First-principles data

crystal & space group & case & functional & remark & result \\
\hline
2H-YCuO2 & P6_3/mmc & Ni atom occupying a Cu lattice site (Ni(Cu)), 1 out of 8 & vdW-DF-cx & - & net spin magnetic moment per cell 1 μ_B; largest local magnetic moment (spin contribution) 0.858 μ_B \\
trigonal Sc2Se3 & P-31c & neutral interstitial O (O(i)), simulation box of 40 atoms & r2SCAN & - & displacement d_max of the most displaced host atom 1.537 angstrom \\
Li2In2STe3 & C2 & Sb substituting for Te (site 1 of 2), 1 in 12 & PBEsol & - & substitution energy E_sub 1.49 eV \\
tetragonal ScCoNiGe2(100) surface & I-4m2 & slab thickness = 5.7 Å & PBEsol & - & mean NN distance 2.351 angstrom; z_max − z_min of the slab's atomic positions 4.628 angstrom; min. internuclear distance 2.196 angstrom \\
monoclinic Sr3CaZn4O8 & Pm & - & PBEsol & - & enthalpy of formation -2.19 eV atom⁻¹ \\
tetragonal V5B2C & I4/mcm & Ti atom occupying a vanadium lattice site (Ti(V)) (8-fold site), dopant: Ti, 10% & r2SCAN & - & DOS within ~0.4 eV of EF 0.522 states/eV per atom \\
trigonal Hg2NbF6(10-10) surface & P-31m & slab thickness = 13.0 Å & HSE06 & - & DOS within ~0.2 eV of EF 0.078 states/eV per atom \\
Pt2Ni3Al5 & P4/mmm & - & HSE06 & - & computed band gap 0.00 eV \\
trigonal Na2LiCoH6(11-20) surface & P-3m1 & slab thickness = 10.0 Å & PBEsol & - & surface energy γ 0.42 J/m2 \\
orthorhombic TiCuAl6 & Cmmm & - & PBEsol & - & DOS within ~0.4 eV of EF 0.363 states/eV per atom \\
SrCaMgAsSb & Cmc21 & (110) surface, 8.7 Å film & revTPSS & doubtful: it includes the strain energy of another functional's geometry & surface energy γ 0.90 J/m2 \\
Y2MnS4 & Cmc21 & - & PBEsol+DMFT & not the ground state & largest lasting magnetic moment of any d shell in the paramagnetic regime 4.765 μ_B; maximum instantaneous local moment of a d shell 4.789 μ_B \\
trigonal PtSSe & P-3m1 & nanosheet, 2-layer slab & HSE06+D3(BJ) & doubtful: this k-mesh is coarse for a metal & electron affinity χ 5.29 eV \\
monoclinic GaCl & C2/m & nanosheet, 1L & rVV10 & - & effective mass of electrons 0.05 mₑ \\
trigonal Fr2ThI6(10-10) surface & P-3m1 & slab thickness = 14.5 Å & HISS & - & electron affinity χ 2.12 eV \\
trigonal BaTa2O6(11-20) surface & P-31m & slab thickness = 10.7 Å & HSE06 & - & electron affinity χ 2.54 eV \\
MgSc2Au & P4/mmm & neutral Sc vacancy, 32-atom cell & PBEsol & - & DOS within ~0.4 eV of EF 0.757 states/eV per atom \\
tetragonal CaPdAuAg(100) surface & I-4m2 & slab thickness = 6.3 Å & HSE06 & doubtful & DOS within ~0.2 eV of EF 0.327 states/eV per atom \\
hexagonal CeNiZn & P-62m & - & PBEsol & - & DOS within ~0.4 eV of EF 2.095 states/eV per atom \\
monoclinic PtAu3In2(100) surface & C2/m & slab thickness = 19.0 Å & LDA & doubtful: it includes the strain energy of another functional's geometry & surface energy γ 1.40 J/m2 \\
tetragonal RuRh2Pt(100) surface & I4/mmm & slab thickness = 3.8 Å & HSE06 & doubtful: it includes the strain energy of another functional's geometry & surface energy γ 2.68 J/m2 \\
rhombohedral YSc2Pd4Zn(11-20) surface & R-3m & slab thickness = 4.6 Å & HISS & - & computed band gap 0.00 eV \\
tetragonal Ag6TaNbS8 & P-4m2 & neutral Ag vacancy (V(Ag)) (site 2 of 3), simulation box of 32 atoms & r2SCAN & - & computed largest Eg near the Fermi energy 1.882 eV; computed highest occupied to lowest unoccupied eigenvalue gap 0.000 eV \\
monoclinic LiScI4 & C2/m & nanosheet, 4-layer slab & rVV10 & doubtful & directionally averaged hole effective mass (harmonic mean) 0.688 mₑ \\
cubic YCu3O4 & Pm-3n & F atom occupying an O lattice site (F(O)), 1 out of 16 & WC & - & DOS within ~0.4 eV of EF 0.385 states/eV per atom \\
tetragonal Y2PdAu3Al4 & P-4m2 & - & HSE06 & - & DOS within ~0.4 eV of EF 0.390 states/eV per atom \\
monoclinic ordered Ba0.2Ca0.8Te & C2/m & - & PBEsol+D3 & - & directionally averaged hole effective mass (harmonic mean) 0.320 mₑ \\
HfZrNbS6 & P312 & sheet, 1 layer & r2SCAN+D3(BJ) & - & mean NN distance 2.504 angstrom; thickness between the outermost atoms 2.952 angstrom; unit cell dimension a 6.160 angstrom \\
hexagonal BaHfAu2Ga2 & P-6m2 & - & HSE06 & - & computed band gap 0.00 eV \\
trigonal Tl2GeF6(11-20) surface & P-3m1 & slab thickness = 8.7 Å & r2SCAN & - & electron affinity χ 2.82 eV \\
tetragonal Mn3Co7(101) surface & P4/mmm & slab thickness = 7.2 Å & PBEsol & not the ground state; doubtful & net magnetization 1.18 Bohr magnetons per atom \\
Zr2In & P63/mmc & - & r2SCAN+rVV10+SOC & - & enthalpy of formation -0.37 eV atom⁻¹ \\